Simulation summary

r²SCAN predicts that chalcopyrite CuInSe2 (I-42d, #122) has a D_calc of 5.69 g/cc, a signed distance to the hull of all other phases (positive above) of -36 meV/atom and a crystal binding energy relative to isolated atoms of 3.40 eV/atom. Measurements on it find a density of 5.77 g/cm³ (chalcopyrite) and a cohesive energy of 3.239 eV per atom (heat of atomization).

LDA predicts that trigonal Bi2Ge2Te5 (P-3m1, #164) has a net spin moment of 0.00 μ_B/atom.